Calculated properties

## wet-etch step in which water, helped by NH₃, breaks the Si-Si bond of SiH(OH)-Si on an edge of a ten-atom silicon cluster terminated by H (cluster model of the (100) Si face), 3 further explicit waters, etchant at 1 mol/L, direct path with no adduct
LC-ωPBE-D3(BJ)/SMD//B3LYP-D4 results
remark: this method missed its lab check
Gibbs energy of the reactant complex relative to the separated reactants (25 °C): 15.1 kJ/mol
Gibbs energy of the first transition state relative to the separated reactants (Si-O forms, Si-Si breaks and H transfer, 25 °C): 50.5 kJ/mol
Gibbs energy of the intermediate relative to the separated reactants (with the bond broken and a new group on the center, 25 °C): 35.6 kJ/mol
Gibbs energy of the second transition state relative to the separated reactants (H transfer, 25 °C): 47.6 kJ/mol
Gibbs energy of the product complex relative to the separated reactants (25 °C): -49.6 kJ/mol

## Si-O bond-breaking step in wet etching of low-k SiCOH (modeled by the Si(CH₃)(OH)₂-OSiH₃ cluster) by H₃PO₄ in water, 2 further explicit waters, etchant at 1 mol/L, associative path
ωB97M-V/C-PCM//B3LYP-D4 results
remark: this method missed its lab check
Gibbs energy of the reactant complex relative to the separated reactants (25 °C): 9.2 kJ/mol
Gibbs energy of the first transition state relative to the separated reactants (Si-O forms, 25 °C): 68.2 kJ/mol
Gibbs energy of the intermediate relative to the separated reactants (adduct, 25 °C): 56.5 kJ/mol
Gibbs energy of the second transition state relative to the separated reactants (Si-O breaks and 3 H transfers, 25 °C): 77.1 kJ/mol
Gibbs energy of the product complex relative to the separated reactants (25 °C): 16.6 kJ/mol

## attack of OH⁻, accompanied by N(CH₃)₄⁺, that cleaves the Si–Ge bond of SiH(GeH₃)(OH)-GeH₃ (a molecular model of SiGe) in water, 3 further explicit waters, etchant at 1 mol/L, its parts already together, associative path
ωB97M-V/C-PCM//B3LYP-D4 results
remark: this method missed its lab check
Gibbs energy of the reactant complex relative to the separated reactants (25 °C): -22.0 kJ/mol
Gibbs energy of the first transition state relative to the separated reactants (Si-O forms, 25 °C): 25.8 kJ/mol
Gibbs energy of the first intermediate relative to the separated reactants (adduct, 25 °C): -18.9 kJ/mol
Gibbs energy of the second intermediate relative to the separated reactants (with the bond broken and a new group on the center, 25 °C): -46.3 kJ/mol
Gibbs energy of the third transition state relative to the separated reactants (H transfer, 25 °C): -37.3 kJ/mol
Gibbs energy of the product complex relative to the separated reactants (25 °C): -89.8 kJ/mol

## the aqueous oxidation of the Si-H bond of SiH-H on an edge of a ten-atom cage cut from silicon and capped with H, as on a (100) face (a cluster model of silicon) by H2SO5, 3 further explicit waters, etchant at 1 mol/L, its parts already together, one-step oxidation
ωB97M-V/C-PCM//B3LYP-D4 results
remark: this method missed its lab check
Gibbs energy of the reactant complex relative to the separated reactants (25 °C): 36.4 kJ/mol
Gibbs energy of the product complex relative to the separated reactants (25 °C): -397.8 kJ/mol

## the aqueous cleavage of the Si-N bond of Si(NH2)2-NH in the ring Si(NH2)2NH(SiH2NH)3 (a cluster model of silicon nitride) by HF2⁻, 3 further explicit waters, etchant at 1 mol/L, associative path
r2SCAN-D4/SMD//B3LYP-D4 results
remark: this method missed its lab check
Gibbs energy of the reactant complex relative to the separated reactants (25 °C): 10.4 kJ/mol
Gibbs energy of the first transition state relative to the separated reactants (Si-F forms, 25 °C): 35.7 kJ/mol
Gibbs energy of the first intermediate relative to the separated reactants (adduct, 25 °C): -29.7 kJ/mol
Gibbs energy of the second transition state relative to the separated reactants (2 H transfers, 25 °C): 23.7 kJ/mol
Gibbs energy of the second intermediate relative to the separated reactants (adduct, 25 °C): 16.8 kJ/mol
Gibbs energy of the third transition state relative to the separated reactants (Si-N breaks, 25 °C): 22.6 kJ/mol

## aqueous-phase scission of the silicon–oxygen bond in SiF₃-OSi(OH)₃ (a molecular model for SiO₂) by the F⁻ ion, 2 further explicit waters, etchant at 1 mol/L, associative path
r2SCAN-D4/SMD//B3LYP-D4 results
remark: this method missed its lab check
Gibbs energy of the reactant complex relative to the separated reactants (25 °C): -12.0 kJ/mol
Gibbs energy of the first intermediate relative to the separated reactants (adduct, 25 °C): -55.1 kJ/mol
Gibbs energy of the second transition state relative to the separated reactants (Si-O forms, 25 °C): -32.0 kJ/mol
Gibbs energy of the second intermediate relative to the separated reactants (adduct, 25 °C): -44.1 kJ/mol
Gibbs energy of the third transition state relative to the separated reactants (2 H transfers, 25 °C): -16.7 kJ/mol
Gibbs energy of the third intermediate relative to the separated reactants (adduct, 25 °C): -24.3 kJ/mol

## reaction of HF and H₃O⁺ in water with SiH₂(SiH₃)-H that breaks its Si-H bond (a cluster representing silicon), 3 further explicit waters, etchant at 1 mol/L, its parts already together, direct path with no adduct
ωB97M-V/SMD//B3LYP-D4 results
remark: this method missed its lab check
Gibbs energy of the reactant complex relative to the separated reactants (25 °C): 32.4 kJ/mol
Gibbs energy of the transition state relative to the separated reactants (Si-F forms, Si-H breaks and 3 H transfers, 25 °C): 99.1 kJ/mol
Gibbs energy of the product complex relative to the separated reactants (25 °C): -44.8 kJ/mol

## Si–Ge scission in SiGe by F⁻(aq) with NH₄⁺(aq) (cluster model: SiH₃-GeH₃), 3 further explicit waters, etchant at 1 mol/L, its parts already together, associative path
LC-ωPBE-D3(BJ)/SMD//B3LYP-D4 results
remark: this method missed its lab check
Gibbs energy of the reactant complex relative to the separated reactants (25 °C): 30.8 kJ/mol
Gibbs energy of the first transition state relative to the separated reactants (Si-F forms, 25 °C): 70.6 kJ/mol
Gibbs energy of the first intermediate relative to the separated reactants (adduct, 25 °C): 58.3 kJ/mol
Gibbs energy of the second intermediate relative to the separated reactants (with the bond broken and a new group on the center, 25 °C): 87.9 kJ/mol
Gibbs energy of the third intermediate relative to the separated reactants (with the bond broken and a new group on the center, 25 °C): 86.7 kJ/mol
Gibbs energy of the fourth transition state relative to the separated reactants (H transfer, 25 °C): 89.6 kJ/mol

## breaking of the silicon-silicon bond in Si(SiH₃)(OH)₂-SiH₃ (a molecular model of silicon) by the HF₂⁻ ion in water, no further explicit waters, etchant at 1 mol/L, associative path
ωB97M-V/SMD//B3LYP-D4 results
remark: this method missed its lab check; with so few waters the separated reactants lie too high, so the etchant seems too reactive
Gibbs energy of the reactant complex relative to the separated reactants (25 °C): -4.0 kJ/mol
Gibbs energy of the first transition state relative to the separated reactants (Si-F forms, 25 °C): 24.7 kJ/mol
Gibbs energy of the intermediate relative to the separated reactants (adduct, 25 °C): 11.1 kJ/mol
Gibbs energy of the second transition state relative to the separated reactants (Si-Si breaks and 2 H transfers, 25 °C): 29.3 kJ/mol
Gibbs energy of the product complex relative to the separated reactants (25 °C): -140.3 kJ/mol

## H₃PO₄-mediated Si–N bond cleavage in the SiF₃-NHSiH₃ cluster model of SiN_x in water, 1 further explicit water, etchant at 1 mol/L, associative path
PBE0-D3(BJ)/SMD//B3LYP-D4 results
remark: this method missed its lab check
Gibbs energy of the reactant complex relative to the separated reactants (25 °C): 19.3 kJ/mol
Gibbs energy of the first transition state relative to the separated reactants (Si-O forms, 25 °C): 30.1 kJ/mol
Gibbs energy of the first intermediate relative to the separated reactants (adduct, 25 °C): 9.0 kJ/mol
Gibbs energy of the second transition state relative to the separated reactants (H transfer, 25 °C): 18.1 kJ/mol
Gibbs energy of the second intermediate relative to the separated reactants (adduct, 25 °C): -11.3 kJ/mol
Gibbs energy of the third transition state relative to the separated reactants (Si-O forms, 25 °C): 5.1 kJ/mol

## the aqueous oxidation of the Si-Si bond of SiF3-SiH3 (a cluster model of silicon) by peracetic acid with HF, 3 further explicit waters, etchant at 1 mol/L, its parts already together, multistep oxidation
PBE0-D3(BJ)/SMD//B3LYP-D4 results
remark: this method missed its lab check
Gibbs energy of the reactant complex relative to the separated reactants (25 °C): 25.2 kJ/mol
Gibbs energy of the first transition state relative to the separated reactants (Si-O forms and 3 H transfers, 25 °C): 29.8 kJ/mol
Gibbs energy of the intermediate relative to the separated reactants (adduct, 25 °C): 24.1 kJ/mol
Gibbs energy of the second transition state relative to the separated reactants (Si-O forms, Si-Si breaks and O-O breaks, 25 °C): 38.9 kJ/mol
Gibbs energy of the product complex relative to the separated reactants (25 °C): -522.0 kJ/mol

## the aqueous cleavage of the Si-O bond of Si-OH at a corner of the cube Si8O12, whose other corners bear H (a cluster model of SiO2) by acid hydrolysis with H3O⁺, 3 further explicit waters, etchant at 1 mol/L, associative path
PBE0-D3(BJ)/SMD//B3LYP-D4 results
remark: this method missed its lab check; probably too high, as the hydronium must stay beside the bond
Gibbs energy of the reactant complex relative to the separated reactants (25 °C): 30.5 kJ/mol
Gibbs energy of the first transition state relative to the separated reactants (Si-O forms and 2 H transfers, 25 °C): 90.4 kJ/mol
Gibbs energy of the intermediate relative to the separated reactants (adduct, 25 °C): 83.3 kJ/mol
Gibbs energy of the second transition state relative to the separated reactants (Si-O breaks and 2 H transfers, 25 °C): 94.5 kJ/mol
Gibbs energy of the product complex relative to the separated reactants (25 °C): 31.8 kJ/mol

## the aqueous oxidation of the Si-B bond of SiH2(OH)-BH3⁻ (a cluster model of boron-doped silicon) by H2O2 with HF, 3 further explicit waters, etchant at 1 mol/L, its parts already together, one-step oxidation
DLPNO-CCSD(T)/CBS//B3LYP-D4 plus ωB97M-V/SMD solvation results
remark: this method missed its lab check
Gibbs energy of the reactant complex relative to the separated reactants (25 °C): 15.9 kJ/mol
Gibbs energy of the transition state relative to the separated reactants (Si-O forms, B-O forms, Si-B breaks, O-O breaks and H transfer, 25 °C): 110.4 kJ/mol
Gibbs energy of the product complex relative to the separated reactants (25 °C): -483.6 kJ/mol

## Ge–O bond cleavage by F⁻ in the germanium silicate cluster model GeF₃-OSi(OH)₃ in aqueous solution, 3 further explicit waters, etchant at 1 mol/L, associative path
r2SCAN-D4/SMD//B3LYP-D4 results
remark: this method missed its lab check
Gibbs energy of the reactant complex relative to the separated reactants (25 °C): 1.1 kJ/mol
Gibbs energy of the first intermediate relative to the separated reactants (adduct, 25 °C): -86.2 kJ/mol
Gibbs energy of the second transition state relative to the separated reactants (Ge-O forms, 25 °C): -65.7 kJ/mol
Gibbs energy of the second intermediate relative to the separated reactants (adduct, 25 °C): -101.5 kJ/mol
Gibbs energy of the third transition state relative to the separated reactants (2 H transfers, 25 °C): -76.0 kJ/mol
Gibbs energy of the third intermediate relative to the separated reactants (adduct, 25 °C): -83.8 kJ/mol

## the aqueous cleavage of the Ge-O bond of Ge(OH)F2-OSiH3 (a cluster model of SiGe's oxide) by H2O2 (keeping its O-O bond), 3 further explicit waters, etchant at 1 mol/L, associative path
PBE0-D3(BJ)/SMD//B3LYP-D4 results
remark: this method missed its lab check
Gibbs energy of the reactant complex relative to the separated reactants (25 °C): 19.2 kJ/mol
Gibbs energy of the first intermediate relative to the separated reactants (adduct, 25 °C): 11.9 kJ/mol
Gibbs energy of the second intermediate relative to the separated reactants (adduct, 25 °C): 11.2 kJ/mol
Gibbs energy of the third transition state relative to the separated reactants (Ge-O forms, 25 °C): 32.5 kJ/mol
Gibbs energy of the third intermediate relative to the separated reactants (adduct, 25 °C): 20.1 kJ/mol
Gibbs energy of the fourth transition state relative to the separated reactants (H transfer, 25 °C): 28.5 kJ/mol

## the aqueous oxidation of the Si-Si bond of SiF-Si at a corner of a ten-atom cage cut from silicon and capped with H, as on a (111) face (a cluster model of silicon) by H2SO5, 3 further explicit waters, etchant at 1 mol/L, its parts already together, one-step oxidation
PBE0-D3(BJ)/SMD//B3LYP-D4 results
remark: this method missed its lab check
Gibbs energy of the reactant complex relative to the separated reactants (25 °C): 22.6 kJ/mol
Gibbs energy of the transition state relative to the separated reactants (2 Si-O bonds form, Si-Si breaks, O-O breaks and 2 H transfers, 25 °C): 101.5 kJ/mol
Gibbs energy of the product complex relative to the separated reactants (25 °C): -455.4 kJ/mol

## solution-phase oxidation of the Ge-Ge linkage of GeH₂(OH)-GeH₃ (a molecular cluster representing germanium) by H₂O₂ together with NH₃ in water, 3 further explicit waters, etchant at 1 mol/L, its parts already together, one-step oxidation
PBE0-D3(BJ)/SMD//B3LYP-D4 results
remark: this method missed its lab check
Gibbs energy of the reactant complex relative to the separated reactants (25 °C): 16.5 kJ/mol
Gibbs energy of the transition state relative to the separated reactants (2 Ge-O bonds form, Ge-Ge breaks, O-O breaks and H transfer, 25 °C): 99.5 kJ/mol
Gibbs energy of the product complex relative to the separated reactants (25 °C): -337.8 kJ/mol

## the aqueous cleavage of the Sc-O bond of Sc(OH)F(H2O)-OSc(OH)2(H2O) (a cluster model of Sc2O3) by HF2⁻, 3 further explicit waters, etchant at 1 mol/L, a path on which the metal first binds the new group
LC-ωPBE-D3(BJ)/SMD//B3LYP-D4 results
remark: this method missed its lab check; includes the metal's uptake of water; the metal may hold too few waters; forms with a further bridge, which can be much lower, were left out
Gibbs energy of the reactant complex relative to the separated reactants (25 °C): -70.4 kJ/mol
Gibbs energy of the first transition state relative to the separated reactants (Sc-F forms, 25 °C): -56.1 kJ/mol
Gibbs energy of the third intermediate relative to the separated reactants (with the bond whole and a new group other than water on the metal, 25 °C): -96.2 kJ/mol

## the aqueous cleavage of the Ge-Ge bond of GeH2(OH)-GeH3 (a cluster model of germanium) by water (helped by NH3), 3 further explicit waters, etchant at 1 mol/L, associative path
ωB97M-V/SMD//B3LYP-D4 results
remark: this method missed its lab check
Gibbs energy of the reactant complex relative to the separated reactants (25 °C): 22.2 kJ/mol
Gibbs energy of the first intermediate relative to the separated reactants (adduct, 25 °C): 57.1 kJ/mol
Gibbs energy of the second transition state relative to the separated reactants (Ge-Ge breaks, 25 °C): 103.2 kJ/mol
Gibbs energy of the second intermediate relative to the separated reactants (with the bond broken and a new group on the center, 25 °C): 89.9 kJ/mol
Gibbs energy of the third transition state relative to the separated reactants (H transfer, 25 °C): 116.9 kJ/mol
Gibbs energy of the product complex relative to the separated reactants (25 °C): 14.8 kJ/mol

## SiF₃-Si(SiH₃)₂GeH₃ SiGe cluster model with its Si-Si bond oxidized by HO₂⁻ in aqueous solution, 3 further explicit waters, etchant at 1 mol/L, multistep oxidation
LC-ωPBE-D3(BJ)/SMD//B3LYP-D4 results
remark: this method missed its lab check
Gibbs energy of the reactant complex relative to the separated reactants (25 °C): 18.7 kJ/mol
Gibbs energy of the intermediate relative to the separated reactants (adduct, 25 °C): -52.0 kJ/mol
Gibbs energy of the second transition state relative to the separated reactants (Si-O forms, Si-Si breaks, O-O breaks and H transfer, 25 °C): 5.5 kJ/mol
Gibbs energy of the product complex relative to the separated reactants (25 °C): -567.1 kJ/mol

## reaction of HBr with AlCl₂(H₂O)–AsH₂ (model compound for AlAs) that cleaves the Al–As linkage in aqueous solution, 3 further explicit waters, etchant at 1 mol/L, its parts already together, direct path with no adduct
ωB97M-V/C-PCM//B3LYP-D4 results
remark: this method missed its lab check; includes the metal's uptake of water; the metal may hold too few waters
Gibbs energy of the reactant complex relative to the separated reactants (25 °C): 6.9 kJ/mol
Gibbs energy of the first transition state relative to the separated reactants (H transfer, 25 °C): 31.1 kJ/mol
Gibbs energy of the intermediate relative to the separated reactants (with the bond whole and no new group other than water on the metal, 25 °C): -87.6 kJ/mol
Gibbs energy of the second transition state relative to the separated reactants (Al-Br forms and Al-As breaks, 25 °C): -51.1 kJ/mol
Gibbs energy of the product complex relative to the separated reactants (25 °C): -98.1 kJ/mol

## aqueous Si(OH)₃-F + OH⁻ reaction (Si-F bond broken), 4 further explicit waters, etchant at 1 mol/L, associative path
LC-ωPBE-D3(BJ)/SMD//B3LYP-D4 results
remark: this method missed its lab check
Gibbs energy of the reactant complex relative to the separated reactants (25 °C): -19.0 kJ/mol
Gibbs energy of the first transition state relative to the separated reactants (Si-O forms and 2 H transfers, 25 °C): 25.2 kJ/mol
Gibbs energy of the intermediate relative to the separated reactants (adduct, 25 °C): -16.8 kJ/mol
Gibbs energy of the second transition state relative to the separated reactants (Si-F breaks, 25 °C): -2.5 kJ/mol
Gibbs energy of the product complex relative to the separated reactants (25 °C): -38.3 kJ/mol

## Si-Ge bond breaking by H2O, with assistance from NH₃, in the water-solvated SiH₃-GeH₃ cluster model of SiGe, 3 further explicit waters, etchant at 1 mol/L, direct path with no adduct
PBE0-D3(BJ)/SMD//B3LYP-D4 results
remark: this method missed its lab check
Gibbs energy of the reactant complex relative to the separated reactants (25 °C): 27.2 kJ/mol
Gibbs energy of the first transition state relative to the separated reactants (Si-O forms, Si-Ge breaks and H transfer, 25 °C): 66.0 kJ/mol
Gibbs energy of the intermediate relative to the separated reactants (with the bond broken and a new group on the center, 25 °C): 45.6 kJ/mol
Gibbs energy of the second transition state relative to the separated reactants (H transfer, 25 °C): 45.8 kJ/mol
Gibbs energy of the product complex relative to the separated reactants (25 °C): -26.3 kJ/mol

## reaction of the HF₂⁻ anion with Ga(NH₂)₂(NH₃)–NHGa(NH₂)₂(NH₃) (model compound for GaN) that cleaves the Ga–N linkage in water, 3 further explicit waters, etchant at 1 mol/L, a path on which the metal first binds the new group
LC-ωPBE-D3(BJ)/SMD//B3LYP-D4 results
remark: this method missed its lab check; includes the metal's uptake of water; the metal may hold too few waters; forms with a further bridge, which can be much lower, were left out
Gibbs energy of the reactant complex relative to the separated reactants (25 °C): -109.7 kJ/mol
Gibbs energy of the first transition state relative to the separated reactants (Ga-F forms, 25 °C): -67.5 kJ/mol
Gibbs energy of the intermediate relative to the separated reactants (with the bond whole and a new group other than water on the metal, 25 °C): -85.0 kJ/mol
Gibbs energy of the second transition state relative to the separated reactants (Ga-N breaks, 25 °C): -53.7 kJ/mol
Gibbs energy of the product complex relative to the separated reactants (25 °C): -94.4 kJ/mol